Calculated properties

Within r2SCAN+rVV10, MoCl5 adsorbed on a full inhibitor layer of (dimethylamino)trimethylsilane (bound by SiMe3(NMe2) + H* → SiC3H9* + C2H7N; 3.1 per nm²) on hydroxylated monoclinic HfO2(-111), with 2.3 terminal OH and 2.3 bridging OH per nm² (1.31 nm² cell) (remark: not checked against measurements) is found to have a molecular adsorption energy (negative if bound) of -0.46 eV. Within transition-state theory on optB88-vdW//r2SCAN+rVV10, the reaction HfCl4 → HfCl3* + Cl* at a full inhibitor layer of 1-octanethiol (bound by OctSH → C8H17S* + ½ H2; 5.7 per nm²), less one molecule per cell, on clean (0001) surface of ruthenium (1.57 nm² cell, gas at 10 Pa) (remark: not checked against measurements; from a constrained structure, not a true saddle; the reference layer relaxed to a lower form; the top may be a constrained point on the way into the layer; with estimated vibrations) is found to have a Arrhenius activation energy of the reaction from the adsorbed state (250 °C) of 1.45 eV, a log10 of the rate constant of the reaction from the adsorbed state in s⁻¹ (250 °C) of -1.9, a log10 of the reverse rate constant in s⁻¹ (250 °C) of -6.6 and a log10 of the reaction probability per collision (250 °C) of -14.9.